We ran optB88-vdW on the (010) surface of Hf2RuSi2 in C2/m (8.0 Å film) and found that its D(E) averaged from about 0.2 eV below to about 0.2 eV above EF is 0.818 states/eV per atom.
When Bi substituting for W (next to 5 S and 1 Te) in a sheet of W2S3Te (1 in 12) is calculated with DFT (PBEsol) (remark: doubtful: the moment doesn't fit the electron count, so bands are partly filled on this k-mesh), the total magnetic moment per cell is 0.502 μB and the maximum local spin moment is 0.087 μB.
When the (001) Ir1 Sc1 Y1 surface in No. 62 (8.6 Å thick layer) is calculated with r2SCAN meta-GGA, the work function is 3.01 eV.
We ran rVV10 on Hf3 Se5 Te3 Ti1 in No. 156 and found that its formation enthalpy is -1.03 eV per atom.
We ran vdW-DF2 on Al8 Fe1 Ru3 Ti4 in No. 215 and found that its energy relative to the composition-weighted average of TiRuAl2 and TiFeAl2 in their F-43m forms is 1.771 meV/atom.
When C2 Ga2 Mo3 Ti1 in No. 156 is calculated with DFT (PBEsol) (remark: without LO-TO splitting), the highest phonon wavenumber at q = 0 (without LO–TO splitting) is 689 cm⁻¹.
When Cl4 Cu2 K1 Li1 in No. 23 is calculated with DFT-LDA (remark: without LO-TO splitting), the highest phonon wavenumber at q = 0 (without LO–TO splitting) is 386 cm⁻¹.
When Au1 Ge1 Hf4 N2 in No. 187 is calculated with r2SCAN+SOC, the D(E) averaged from about 0.4 eV below to about 0.4 eV above EF is 0.366 states/eV per atom.
We ran r2SCAN meta-GGA on Al3 As2 Sb1 in No. 6 and found that its calculated largest energy gap near the Fermi level is 1.263 eV and its calculated HOMO-LUMO gap is 1.263 eV.
We ran PBEsol+DMFT on Mn on the Co site (site 2 of 3) in Co5 Cu2 Ru1 in No. 187 (20% Mn doping) and found that its largest local d moment surviving at long times in the paramagnet is 0.724 μB and its max. d-shell μ_inst is 2.220 μB.
We ran DFT (PBEsol) on Ba3In2As4 in C2/m (remark: without LO-TO splitting) and found that its highest phonon wavenumber at q = 0 (without LO–TO splitting) is 210 cm⁻¹.
We ran BEEF-vdW on Co12 Cu1 Pd2 Rh1 in No. 44 and found that its D(E) averaged from about 0.4 eV below to about 0.4 eV above EF is 0.874 states/eV per atom, its spin polarization near the Fermi level is -61.86 % and its maximum local spin moment is 1.744 μB.